PBEsol gives AsGaIn2P2 [Cm] a transverse elastic wave velocity in the polycrystal of 2.663 km/s and a Θ_D (elastic) of 304.7 K. GAM gives MgGeTl2In2O8 [Cm] (remark: doubtful) an electron band mass of 1.67 mₑ. HISS gives C4H6N4O3Se2 [P-1] ((100) in-plane biaxial strain of -2.4%, no out-of-plane cell relaxation) a calculated lowest direct band-gap energy E_dir of 4.574 eV. r2SCAN predicts that BSiTi3 [Cmcm] has a bulk modulus B of 151 GPa. r2SCAN+rVV10 gives VSnSe4 [C2/m] a density of states within about 0.2 eV of the Fermi energy of 0.560 states/eV per atom, a spin polarization near the Fermi level of 48.32 % and a maximum spin magnetic moment on a single atom of 1.411 μB. rSCAN gives GaN5Sc3Y [Imm2] a hole effective mass (harmonic mean over directions) of 0.443 mₑ. PBEsol+DMFT predicts that GaMg2NiO6 [R3] has a largest persistent d-electron local moment in the paramagnet of 0.085 μB, a largest instantaneous d-shell moment m_inst of 1.209 μB and a m*/m_band of 1.050. WC gives CoCu2SiTe4 [I-42m] (remark: not the ground state) a density of states within about 0.2 eV of the Fermi energy of 0.548 states/eV per atom, a spin polarization near the Fermi level of -51.31 % and a maximum spin magnetic moment on a single atom of 1.801 μB. r2SCAN gives LiO3Ru [R3c] a density of states within about 0.4 eV of the Fermi energy of 0.597 states/eV per atom. MS2 predicts that Ag3Ba3Cd2GaGe6 [F222] has a density of states within about 0.4 eV of the Fermi energy of 0.280 states/eV per atom. PET-MAD-S 1.6 (machine-learned potential) predicts that AgAlClBr3 [P1] has a cell volume per atom of 32 Å³ per atom. PET-MAD-S 1.6 (machine-learned potential) gives Na6H4ClF [C2/m] a min. optical phonon freq. at Γ (imag. as negative) of 90.74 cm^-1. MACE-MPA-0 (machine-learned potential) predicts that LiNi2 [Imma] has a formation energy from the elements of 0.0 eV atom⁻¹. HSE06+D3 gives C2HgN2 [I-42d] (strained +1.5% in shear between [110] and [001]) a mean nearest-neighbour distance of 1.332 Å, a distance from nitrogen to the closest atom in its first coordination shell of 1.155 Å and a first-shell N bond distance (max.) of 1.156 Å. PBEsol gives PbCd3S3Se [R3m] a cell volume per atom of 28 Å³ per atom. MS-B86bl gives BrHIY [P-3m1] (remark: doubtful: it includes the strain energy of another functional's geometry) a formation energy from the elements of -1.4 eV atom⁻¹.